Formula & Symmetry & Case & experiment & Functional & ε(0) \\
\hline
RbCsSbF$_5$ & Amm2 & biaxial ε$_∥$ = -1.6%, (100) plane & - & r2SCAN & 7 \\
Y2Se2S & P-1 & - & - & r2SCAN & 15 \\
HfSi2GeO8 & Cmm2 & at 4.5 GPa & - & r2SCAN & 31 \\
Ta$_2$AsPO$_{10}$ & P$\bar{4}$m2 & - & - & r2SCAN & 14 \\
6H-zinc sulfide & - & pressurized to 1.5 GPa & ZnS (phase not stated) at ambient pressure: static permittivity = 8.6 (at 94 GHz) & r2SCAN & 8 \\
strontium thioaluminate & I422 & biaxial ε$_∥$ = -0.8%, (110) plane & - & PBEsol & 9 \\
In$_2$ScLaO$_6$ & R$\bar{3}$ & fixed LaAlIn$_2$O$_6$ cell & - & r2SCAN & 13 \\
AgNaBeSiSe$_4$ & I$\bar{4}$ & ε = -2.4% along [110], all other strain components zero & - & r2SCAN & 9 \\